Calculated properties

- MgSiAsP (P1), P1 order with 58% unlike pairs: DFT-HSE06 energy relative to the I212121 order -0.432 meV/atom
- SnCdAsP (C2), C2 order with 67% unlike pairs: DFT-r2SCAN energy relative to the I212121 order 0.000 meV/atom